DFT results

When a tungsten interstitial (W<sub>i</sub>) in diamond cubic Si (charge state q = 0) is calculated with GGA-PBEsol (remark: from a small supercell, whose images affect the defect strongly), the isotropic on-site force constant of W is 16.4 eV/Å².
We ran HSE06 hybrid DFT on a tungsten-for-indium substitution (W<sub>In</sub>) in bixbyite In<sub>2</sub>O<sub>3</sub> in #206 (In(C2) site, q = +3) and found that its minimum principal value of the onsite force-constant tensor Φ<sub>ii</sub> of the tungsten atom is 37.0 eV/Å², its intermediate principal on-site spring constant k<sub>mid</sub> of tungsten is 42.0 eV/Å² and its maximum principal value of the onsite force-constant tensor Φ<sub>ii</sub> of the tungsten atom is 49.3 eV/Å².
We ran GGA-PBEsol on interstitial W in zinc-blende GeSi in F-43m (ordered model, neutral) (remark: from a small supercell, whose images affect the defect strongly; the force constants are rough) and found that its isotropic on-site force constant of W is 15.4 eV/Å².
We ran GGA-PBEsol on a tungsten-for-boron substitution (W<sub>B</sub>) in zincblende BP in #216 (q = +1, 2 unpaired spins) (remark: from a small supercell, whose images affect the defect strongly) and found that its isotropic on-site force constant of W is 25.9 eV/Å².
When W on Si's site in 4H-SiC in P63mc (4H polytype, quasi-cubic (k) Si site, neutral, 2 unpaired electrons) is calculated with GGA-PBEsol (remark: from a small supercell, whose images affect the defect strongly), the minimum principal value of the onsite force-constant tensor Φ<sub>ii</sub> of the tungsten atom is 17.4 eV/Å², the intermediate principal on-site spring constant k<sub>mid</sub> of tungsten is 28.3 eV/Å² and the maximum principal value of the onsite force-constant tensor Φ<sub>ii</sub> of the tungsten atom is 28.3 eV/Å².